{"compound": "alpha-quartz SiO2", "space_group": "P3221", "system": "N on O's site next to Sn on Si's site, charge -1, C1 symmetry", "method": "r²SCAN", "bond length r(N–Si) in the defect centre [Å]": 1.639, "total spin magnetic moment [Bohr magnetons]": 0}
{"compound": "low-density non-crystalline InGaZnO4 (mass density 4.75 g/cm³)", "system": "In atom (neighbours O at 2.07, 2.15 and 2.23 Å; nearest metal Zn at 3.19 Å; 2.91 Å from the defect) with the most spin in its sphere at an O vacancy holding one H (charge 0; as H on metal; the missing O was bonded to 2 In, 1 Ga and 1 Zn; nearest metals Zn at 2.0 Å, Ga at 2.2 Å, In at 2.6 Å, In at 2.9 Å and Ga at 3.2 Å)", "method": "LAK on r2SCAN geometries", "remark": "not checked against measurements; a learned potential made the glass; the isotropic part lacks core polarization; this form is never the stable one in HSE06", "a_iso(¹¹⁵In) [MHz]": 7085, "¹¹⁵In A-tensor principal value (smallest by absolute value) [MHz]": 6993, "¹¹⁵In A-tensor principal value (middle by absolute value) [MHz]": 6996, "¹¹⁵In hyperfine interaction along the principal axis of strongest coupling [MHz]": 7264}